DFT results

OH adsorbed on hydroxylated hexagonal La2O3(0001), with 10.0 OH per nm², intact molecule, surface coverage 0.83 nm^-2 / r2SCAN+rVV10 (remark: one of several forms of this termination; the surface is metastable, as it has a lower form) / closest bonding distance of adsorbate O to surface La 2.48 angstrom / shortest donor-H-to-acceptor distance in O-H···O hydrogen bonds from the surface 1.89 angstrom / largest O-H bond length change upon adsorption -0.015 angstrom